Relaxed structures from a DFT study of randomly placed Pt atoms on Co sites in CoSi2 (Fm-3m); 12.1 per 100 lattice sites, or 36% of the Co sites

They can include metastable forms, forms that only their symmetry keeps from distorting, and reference structures, such as a clean host or a free molecule. Many lattices were held, and may come from another functional. Learned potentials proposed many of the starting structures, and made any amorphous part.

A periodic cell (44 Co, 25 Pt and 138 Si atoms), relaxed in PBEsol with the lattice free:
207
Lattice="5.4938 -8.2543 8.1879 -10.9494 -8.2206 -2.7212 8.2218 -8.2338 -10.884" pbc="T T T"
Si -1.284 -15.285 -12.225
Co 0.065 -16.488 -10.856
Pt -2.654 -13.706 -10.891
Co 2.725 -13.74 -10.903
Co 5.459 -11.009 -10.885
Si 4.097 -12.384 -9.68
Si 4.091 -9.618 -9.673
Si 4.02 -15.158 -9.612
Si 1.334 -12.44 -9.612
Si 6.939 -9.709 -9.565
Si -1.305 -17.805 -9.535
Si 1.432 -17.799 -9.543
Si -1.232 -15.181 -9.457
Si 1.413 -15.107 -9.527
Si -1.178 -12.327 -9.5
Si -3.957 -15.179 -9.425
Co 0.083 -19.139 -8.194
Co 2.775 -16.478 -8.189
Co 0.053 -13.75 -8.164
Pt -5.477 -13.715 -8.157
Pt 5.486 -13.732 -8.16
Pt 2.711 -10.979 -8.165
Co 8.244 -10.946 -8.154
Pt 5.489 -8.258 -8.166
Co -2.655 -16.493 -8.135
Pt -2.719 -10.919 -8.139
Si -1.228 -17.774 -6.873
Si -1.241 -15.166 -6.863
Si 1.371 -15.173 -6.897
Si 1.429 -20.387 -6.811
Si 4.149 -20.414 -6.786
Si 1.449 -17.803 -6.831
Si 4.114 -17.831 -6.818
Si -4.071 -15.254 -6.781
Si 4.115 -15.287 -6.784
Si 1.256 -12.36 -6.775
Si -1.211 -12.346 -6.809
Si 6.868 -12.179 -6.802
Si 9.624 -12.165 -6.806
Si 1.282 -9.533 -6.752
Si 3.944 -6.857 -6.816
Si 6.743 -15.223 -6.673
Si -6.758 -12.211 -6.673
Si -4.184 -12.206 -6.667
Si 4.214 -12.243 -6.697
Si 6.97 -9.654 -6.712
Si -4.189 -9.508 -6.692
Si -1.309 -9.518 -6.704
Si 4.122 -9.611 -6.643
Co 0.099 -16.496 -5.483
Co 2.735 -8.26 -5.462
Co 2.779 -19.145 -5.445
Co 5.464 -16.544 -5.382
Pt -2.716 -13.71 -5.442
Pt 2.776 -13.734 -5.403
Pt 8.206 -13.705 -5.411
Co -5.489 -10.896 -5.352
Co -0.004 -10.932 -5.418
Co 5.512 -10.932 -5.391
Co -2.796 -8.23 -5.402
Si -1.231 -15.193 -4.199
Si 9.739 -12.245 -4.17
Si 1.448 -6.954 -4.16
Si 1.446 -20.416 -4.088
Si 4.152 -20.397 -4.088
Si 6.846 -17.886 -4.066
Si -1.159 -17.828 -4.107
Si 1.442 -17.837 -4.1
Si 1.429 -15.277 -4.067
Si -4.246 -15.07 -4.068
Si 1.386 -12.175 -4.084
Si -1.498 -9.649 -4.13
Si 1.456 -9.65 -4.143
Si 4.128 -9.601 -4.065
Si 6.816 -9.549 -4.118
Si 4.116 -7.043 -4.077
Si -4.168 -6.862 -4.053
Si -1.576 -6.854 -4.058
Si 1.388 -4.141 -4.086
Si 6.941 -20.539 -3.986
Si 9.495 -17.978 -4.004
Si 4.131 -17.852 -4.047
Si 12.495 -15.252 -3.982
Si 4.172 -15.21 -3.986
Si 6.758 -15.206 -3.981
Si 9.492 -15.221 -3.97
Si 6.692 -12.367 -4.037
Si -4.185 -12.254 -3.981
Si 4.19 -12.277 -3.992
Si -6.767 -12.242 -3.956
Si -1.379 -12.171 -4.048
Si -9.443 -9.574 -4.009
Si -6.85 -9.569 -4.033
Si -4.13 -9.563 -4.024
Co 0.049 -19.184 -2.738
Co 5.522 -19.215 -2.703
Co 2.763 -16.527 -2.698
Co 8.167 -16.518 -2.704
Pt -2.711 -16.447 -2.716
Co 5.459 -13.766 -2.695
Co -5.457 -13.694 -2.689
Pt 0.026 -13.721 -2.714
Pt 11.024 -13.75 -2.704
Co -2.801 -10.964 -2.705
Pt 8.237 -10.976 -2.702
Co -8.178 -10.943 -2.673
Co 2.8 -10.928 -2.745
Co -10.866 -8.32 -2.696
Co 5.47 -8.258 -2.714
Co -5.496 -8.224 -2.714
Pt -0.034 -8.246 -2.704
Co -2.822 -5.486 -2.707
Pt 2.792 -5.514 -2.654
Si 1.335 -20.495 -1.426
Si 1.344 -17.785 -1.395
Si 4.207 -17.799 -1.422
Si 6.779 -17.792 -1.396
Si 4.176 -15.193 -1.399
Si 12.484 -15.235 -1.405
Si -1.554 -12.347 -1.357
Si 4.171 -12.288 -1.428
Si -6.732 -12.226 -1.404
Si 1.493 -12.238 -1.442
Si -4.153 -9.565 -1.377
Si -1.574 -9.598 -1.354
Si 1.539 -9.588 -1.359
Si 4.122 -9.599 -1.363
Si 6.7 -9.617 -1.356
Si -4.156 -6.861 -1.38
Si -4.149 -4.14 -1.378
Si -1.183 -17.813 -1.345
Si 1.39 -15.266 -1.336
Si 6.813 -15.125 -1.349
Si 9.425 -15.139 -1.346
Si -4.153 -14.987 -1.283
Si 6.769 -12.451 -1.32
Si -4.118 -12.335 -1.33
Si -9.513 -9.625 -1.307
Si -6.814 -9.588 -1.339
Si 4.195 -6.951 -1.263
Si -6.773 -6.942 -1.29
Si -1.494 -6.778 -1.322
Si -1.481 -4.203 -1.302
Si -1.35 -15.082 -1.157
Si 9.601 -12.379 -1.237
Si 1.364 -6.879 -1.213
Si 1.392 -4.106 -1.178
Co 5.483 -16.489 0.015
Co 8.188 -13.752 -0.015
Co -2.745 -13.712 0.044
Pt 2.741 -13.74 0.011
Pt -0.023 -10.975 0.01
Co 5.443 -10.983 -0.022
Co -5.422 -10.925 -0.016
Co 2.791 -8.253 0.028
Co -2.808 -8.205 -0.032
Co -0.025 -5.481 0.006
Co 0.023 -16.465 0.065
Si 6.826 -12.356 1.205
Si 9.601 -12.375 1.222
Si -1.394 -6.883 1.205
Si 1.37 -6.866 1.246
Si -3.989 -15.166 1.304
Si 6.904 -15.201 1.282
Si -4.029 -12.23 1.285
Si -6.772 -12.15 1.339
Si -1.578 -9.59 1.337
Si 4.117 -9.618 1.348
Si 6.712 -9.628 1.333
Si 4.21 -6.932 1.295
Si -1.301 -4.045 1.314
Si 1.307 -4.027 1.324
Si 4.068 -15.281 1.378
Si -1.359 -15.081 1.407
Si 4.105 -12.206 1.364
Si -4.122 -9.588 1.357
Si 1.542 -9.626 1.371
Si -1.272 -17.757 1.482
Si 1.304 -15.159 1.488
Si -1.437 -12.431 1.468
Si 1.344 -12.375 1.539
Co -2.692 -16.478 2.736
Pt 5.461 -13.769 2.715
Pt -5.425 -13.716 2.726
Co -2.747 -10.953 2.727
Co 2.741 -11.009 2.741
Pt 8.257 -10.973 2.706
Pt -0.028 -8.289 2.718
Co 5.505 -8.264 2.689
Pt 2.776 -5.456 2.697
Co -0.011 -13.741 2.766
Si 4.142 -9.652 3.926
Si -1.274 -15.191 4.05
Si -1.309 -12.288 4.025
Si 4.218 -6.964 3.995
Si -4.054 -15.274 4.101
Si 1.332 -12.403 4.135
Si 3.925 -12.389 4.128
Si 1.347 -9.819 4.109
Si 6.869 -9.472 4.102
Si 1.392 -6.879 4.089
Si -1.453 -9.719 4.199
Pt -2.712 -13.734 5.464
Co -0.014 -11.025 5.474
Pt 5.495 -11.008 5.489
Pt 2.762 -8.315 5.483
Si 4.128 -9.68 6.999

A periodic cell (44 Co, 25 Pt and 138 Si atoms), relaxed in PBEsol with the lattice free:
207
Lattice="8.2174 8.2698 -5.4615 -10.9255 8.2448 -2.7217 -0.0043 8.2341 13.5933" pbc="T T T"
Si -1.441 15.069 -6.882
Si -4.065 15.116 -6.843
Pt 0.007 11.012 -5.46
Co -2.717 13.745 -5.485
Si 6.813 9.57 -4.165
Si 4.034 12.282 -4.186
Si -4.116 15.039 -4.205
Si 1.543 9.619 -4.112
Si 4.114 9.603 -4.131
Si -4.024 9.748 -4.146
Si -1.514 9.662 -4.084
Si -6.767 9.804 -4.114
Si -4.044 12.408 -4.109
Si -1.331 14.959 -4.108
Si -6.692 12.338 -4.015
Si -1.418 12.44 -4.027
Si 1.453 12.45 -4.038
Si 1.456 15.043 -4.016
Pt 2.815 5.485 -2.753
Co 5.49 8.239 -2.801
Co 2.748 11.011 -2.767
Pt -5.411 8.272 -2.737
Pt -0.02 8.286 -2.735
Co -8.136 10.989 -2.701
Co -2.726 11.068 -2.735
Co -5.386 13.738 -2.731
Co 0.042 13.731 -2.735
Pt -2.734 16.457 -2.719
Si 4.122 9.629 -1.566
Si 6.831 9.58 -1.56
Si -1.567 4.088 -1.359
Si -6.81 6.74 -1.379
Si -1.537 6.902 -1.382
Si 1.374 6.869 -1.37
Si 4.3 6.887 -1.376
Si -9.622 9.616 -1.449
Si 1.372 9.824 -1.381
Si -6.688 12.327 -1.446
Si -4.036 12.395 -1.376
Si -1.345 12.394 -1.394
Si 1.355 12.397 -1.384
Si 3.938 12.397 -1.393
Si -6.612 15.115 -1.371
Si 1.379 15.108 -1.4
Si 1.489 4.046 -1.286
Si -4.071 4.175 -1.3
Si -4.058 6.818 -1.286
Si -3.998 9.735 -1.338
Si -6.786 9.763 -1.344
Si -1.439 9.751 -1.313
Si -4.086 15.007 -1.287
Si -1.26 15.014 -1.308
Si -4.051 17.882 -1.211
Si -1.342 17.853 -1.221
Co -2.796 2.673 -0.02
Co -5.452 5.491 0.001
Pt -0.067 5.478 0.016
Pt -8.174 8.214 -0.015
Co -2.746 8.306 -0.028
Pt 2.769 8.29 0.009
Co -5.384 11.007 -0.032
Co -0.013 11.049 -0.037
Pt 5.493 11.008 -0.025
Co -2.671 13.727 -0.006
Co 2.709 13.781 -0.038
Co 0.021 16.437 -0.023
Co -5.371 16.472 0.044
Co -2.703 19.263 0.041
Si -9.66 12.266 1.231
Si -3.964 12.3 1.244
Si 1.296 12.471 1.247
Si -1.439 3.914 1.313
Si 1.371 3.951 1.337
Si -4.172 6.974 1.259
Si -9.67 9.643 1.262
Si -6.634 9.611 1.327
Si -4.076 9.616 1.337
Si -1.374 9.674 1.299
Si 1.19 9.693 1.346
Si -6.708 12.275 1.257
Si -1.338 12.384 1.318
Si 4.095 12.568 1.329
Si -1.317 15.098 1.326
Si 1.373 15.095 1.342
Si 4.064 15.138 1.328
Si -3.929 15.165 1.292
Si 1.381 17.667 1.345
Si -3.973 17.805 1.337
Si -1.366 17.782 1.289
Si -1.415 20.685 1.337
Si 1.251 6.993 1.437
Si -1.417 7.076 1.352
Si -6.798 15.25 1.356
Si 4.238 9.55 1.469
Si 6.829 12.391 1.514
Co -0.037 2.669 2.619
Co -2.704 10.962 2.642
Pt -2.784 5.514 2.678
Pt 2.745 5.508 2.679
Co -5.455 8.227 2.692
Co -0.056 8.321 2.722
Pt -8.206 10.962 2.709
Pt 2.74 11.04 2.72
Pt -5.414 13.753 2.703
Co 0.014 13.768 2.67
Co 5.454 13.804 2.717
Co 2.742 16.425 2.714
Co -2.629 16.502 2.683
Pt 0.024 19.234 2.71
Co -2.719 22.012 2.723
Si -1.317 4.023 3.942
Si -1.347 12.378 3.864
Si -4.041 9.543 3.951
Si -1.474 9.596 4.022
Si -3.986 12.239 3.98
Si 6.908 12.487 4.033
Si -3.949 15.232 3.976
Si -1.251 15.169 3.986
Si -6.935 17.917 4.044
Si -3.894 17.905 4.046
Si -4.209 6.932 4.15
Si -1.422 7.041 4.075
Si 1.338 7.026 4.073
Si -6.839 9.406 4.072
Si 1.353 9.531 4.069
Si 4.138 9.506 4.089
Si 1.364 12.566 4.078
Si 4.102 12.579 4.09
Si -6.949 15.129 4.082
Si 1.375 15.108 4.054
Si 4.088 15.137 4.086
Si 6.763 15.072 4.15
Si 1.377 17.673 4.071
Si -1.367 17.798 4.149
Si -3.991 20.702 4.144
Si -1.413 20.684 4.123
Si -9.582 12.353 4.242
Si -6.903 12.445 4.153
Pt -0.028 5.498 5.431
Co -2.81 8.264 5.435
Co 2.731 8.257 5.429
Pt -5.463 10.936 5.442
Pt -0.024 11.025 5.44
Pt 5.503 11.047 5.416
Co 2.726 13.813 5.446
Co 0.005 16.443 5.432
Pt -5.437 16.543 5.423
Co 5.45 16.454 5.431
Pt 2.74 19.221 5.428
Co -2.685 19.254 5.436
Co -0.013 22.015 5.405
Co -8.212 13.749 5.469
Pt -2.703 13.738 5.451
Si -1.412 17.784 6.723
Si -1.412 20.689 6.715
Si -1.572 6.887 6.792
Si 1.479 6.875 6.8
Si -1.561 9.642 6.786
Si 1.493 9.661 6.785
Si -6.825 12.482 6.817
Si 1.43 12.494 6.817
Si 4.064 12.512 6.825
Si -9.595 14.982 6.828
Si -6.798 14.998 6.792
Si 1.361 15.101 6.774
Si 4.122 15.114 6.772
Si 6.833 15.129 6.774
Si 1.374 17.679 6.783
Si 4.15 17.747 6.828
Si -6.789 18.083 6.786
Si -4.065 20.645 6.769
Si 1.361 20.757 6.785
Si -4.095 9.519 6.907
Si -4.107 12.343 6.946
Si -4.09 15.136 6.94
Si -1.284 15.195 6.861
Si -3.993 17.978 6.857
Si -1.39 12.346 6.981
Co 2.77 11.081 8.102
Co 5.523 13.767 8.113
Co 2.756 16.446 8.127
Pt -8.17 16.517 8.141
Co 8.189 16.475 8.126
Co -5.399 19.31 8.134
Pt -0.035 8.255 8.151
Co -2.789 10.972 8.217
Co -5.454 13.741 8.178
Co -0.026 13.753 8.166
Co -2.73 16.505 8.156
Si 1.468 9.744 9.398
Si 1.356 12.388 9.368
Si 4.251 12.36 9.399
Si 1.38 15.116 9.355
Si 4.209 15.176 9.388
Si -4.083 9.487 9.478
Si -4.069 12.42 9.502
Si -1.45 12.435 9.488
Si -6.839 12.488 9.533
Si -6.838 14.995 9.532
Si -4.025 15.06 9.459
Si -1.449 15.052 9.461
Si -1.555 9.591 9.563
Si -9.642 15.057 9.565
Pt -0.025 10.982 10.891
Co -2.773 13.737 10.874
Si -1.462 9.491 12.289
Si 1.362 9.585 12.387

A periodic cell (44 Co, 25 Pt and 138 Si atoms), relaxed in PBEsol with the lattice free:
207
Lattice="10.9291 -2.7285 8.1916 2.7445 13.6913 0 -5.4685 2.7341 13.6602" pbc="T T T"
Pt -0.005 0.012 0.021
Si 1.379 4.126 1.321
Si 1.477 1.461 1.426
Si 1.285 6.756 1.385
Si 1.338 9.585 1.445
Si 4.106 12.348 1.553
Co 0.05 2.804 2.679
Co 2.749 5.447 2.663
Co 2.747 0.031 2.769
Co 2.751 10.923 2.787
Si 1.388 6.827 3.911
Si 4.085 6.829 3.917
Si -1.239 1.477 3.995
Si 1.463 1.468 4.03
Si 4.048 4.034 3.983
Si 1.476 4.053 4
Si 6.745 6.928 4.006
Si 1.282 9.614 4.031
Si 6.801 9.664 4.039
Si 4.124 1.388 4.077
Si 4.2 9.649 4.061
Si 1.377 12.161 4.125
Si 4.208 12.256 4.065
Si 6.862 12.369 4.104
Co 5.479 0.066 5.43
Co 2.787 2.753 5.441
Pt 0.025 5.458 5.438
Pt 2.757 8.209 5.441
Co -0.057 10.947 5.443
Co 5.539 10.953 5.441
Co 8.155 2.764 5.495
Pt 5.437 5.47 5.469
Pt 8.226 8.171 5.471
Pt 2.771 13.689 5.473
Si 1.268 9.653 6.737
Si 6.857 12.409 6.706
Si 6.829 -1.141 6.809
Si 1.574 1.375 6.8
Si 4.173 1.406 6.775
Si 6.811 1.436 6.808
Si 1.552 4.097 6.833
Si 4.268 9.575 6.827
Si 6.738 9.568 6.848
Si 1.181 12.311 6.816
Si 4.306 12.314 6.809
Si -1.48 1.259 6.937
Si 9.481 1.509 6.895
Si 4.066 4.038 6.909
Si 6.908 4.066 6.917
Si 9.554 4.112 6.858
Si -1.452 4.185 6.938
Si 9.65 6.721 6.932
Si -1.44 6.771 6.932
Si 1.47 6.757 6.944
Si 9.699 9.449 6.931
Si 4.118 6.84 7.021
Si 6.849 6.818 7.009
Co 2.834 -0.006 8.143
Co 8.188 0.127 8.195
Pt 0.014 2.734 8.215
Co 5.484 2.77 8.18
Co 10.917 2.758 8.188
Co 8.216 5.458 8.221
Co 10.981 8.119 8.22
Co 5.485 8.196 8.241
Pt 2.76 10.959 8.188
Pt 8.25 10.953 8.181
Co -0.087 13.631 8.213
Co 2.769 5.47 8.259
Pt -0.004 8.209 8.26
Si 4.152 1.403 9.388
Si 6.936 -1.233 9.474
Si 9.577 -1.143 9.547
Si 1.507 1.269 9.465
Si 6.897 1.51 9.481
Si 9.584 1.453 9.528
Si 6.836 4.145 9.546
Si 9.572 4.123 9.527
Si 4.218 4.189 9.504
Si -1.42 12.275 9.548
Si 4.284 12.307 9.525
Si -1.552 1.355 9.563
Si 1.353 4.275 9.602
Si 4.119 6.846 9.601
Si 6.857 6.816 9.576
Si 9.562 6.786 9.555
Si 9.589 9.379 9.566
Si 12.335 9.4 9.566
Si 4.169 9.476 9.633
Si 6.814 9.477 9.619
Si -1.469 9.644 9.64
Si 1.179 12.285 9.554
Si 6.764 12.304 9.552
Si -1.406 4.183 9.68
Si -1.42 6.793 9.701
Si 1.458 6.785 9.688
Si 1.405 9.575 9.723
Co -2.741 2.749 10.921
Pt 2.756 2.785 10.94
Co 8.194 2.789 10.877
Co 5.478 5.502 10.903
Co 10.941 5.478 10.89
Co 8.212 8.166 10.893
Co -0.037 10.904 10.915
Co 5.517 10.892 10.892
Pt 10.958 10.933 10.907
Pt 2.735 13.681 10.903
Pt 5.465 0.03 10.954
Co -0.024 5.499 10.974
Co -2.73 8.215 10.963
Co 2.756 8.189 10.955
Si 9.562 1.405 12.098
Si 9.568 4.132 12.109
Si -1.381 12.295 12.141
Si -1.385 15.065 12.137
Si 6.77 4.111 12.182
Si 6.77 6.907 12.19
Si 9.625 6.887 12.184
Si -1.301 9.471 12.231
Si 1.292 9.464 12.244
Si 4.195 9.484 12.21
Si 1.264 12.217 12.21
Si 4.205 12.2 12.192
Si -1.377 1.561 12.314
Si 6.845 1.589 12.284
Si -3.945 4.133 12.311
Si -1.363 4.154 12.325
Si 4.175 4.247 12.347
Si -1.371 6.844 12.321
Si 4.101 6.837 12.259
Si 1.363 6.85 12.298
Si 6.851 9.513 12.26
Si 9.467 9.478 12.336
Si 6.841 12.127 12.294
Si 1.258 1.496 12.4
Si 4.198 1.501 12.409
Si 1.276 4.21 12.381
Si -4.018 6.925 12.394
Si 9.472 12.184 12.386
Co 2.711 5.501 13.618
Pt 8.207 5.489 13.64
Co -0.017 8.174 13.642
Co 5.493 8.205 13.599
Pt 2.738 10.907 13.65
Pt 8.162 0.018 13.653
Co -0.043 2.813 13.695
Co 5.482 2.852 13.685
Co -2.712 5.492 13.668
Co 8.159 10.84 13.659
Pt -2.719 10.914 13.652
Pt -0.006 13.722 13.67
Pt 5.474 13.697 13.689
Si 4.09 6.856 14.819
Si 3.975 4.127 14.946
Si 1.268 6.754 14.927
Si 6.809 1.54 15.041
Si 4.073 1.585 15.024
Si -1.383 4.136 15.046
Si 1.33 4.161 15.005
Si -1.369 6.822 14.996
Si 6.82 7 15.015
Si -1.313 9.476 15.042
Si 4.27 9.541 14.998
Si 6.831 9.538 15.024
Si 9.5 9.546 15.035
Si 1.2 9.563 14.993
Si 6.823 12.12 15.022
Si 9.508 12.132 15.014
Si 1.26 1.484 15.091
Si 6.832 4.036 15.07
Si 9.535 7 15.054
Si 1.424 15.178 15.113
Si -1.39 12.316 15.163
Si 1.378 12.339 15.159
Si 4.093 12.315 15.163
Pt 5.435 0.009 16.373
Co 2.657 2.825 16.353
Co -0.023 5.471 16.358
Pt 5.434 5.52 16.407
Pt 2.715 8.182 16.358
Co 8.165 8.226 16.419
Co 5.476 10.889 16.393
Co -0.012 10.966 16.368
Co 2.731 13.728 16.403
Co 8.192 2.759 16.455
Si 4.103 12.32 17.63
Si 1.271 1.483 17.682
Si 3.975 1.507 17.652
Si 1.314 4.142 17.745
Si 1.332 6.688 17.747
Si 6.823 12.143 17.743
Si 6.948 1.374 17.769
Si 3.891 4.162 17.761
Si 6.972 4.163 17.779
Si 4.261 9.531 17.761
Si 6.835 9.542 17.762
Si 9.581 12.247 17.81
Si 4.066 6.857 17.947
Si 6.895 6.913 17.851
Pt 5.456 2.807 19.128
Co 8.187 10.916 19.097
Pt 5.469 13.704 19.123
Co 5.472 8.188 19.152
Si 6.749 6.763 20.433
Si 6.778 9.588 20.406
Si 6.854 12.142 20.504
Si 4.005 1.509 20.582
